InNbCN [P-6m2] was studied in PET-MAD-S 1.6 (machine-learned potential) (remark: without LO-TO splitting), where its ω_max(Γ) equals 720 cm⁻¹.